Calculated properties

Ba4Sb2O (I4mm) by r2SCAN+rVV10 → incompressibility 37 GPa
C26H22N2O10S2 (P-1, No. 2) by r2SCAN+rVV10 → incompressibility 18 GPa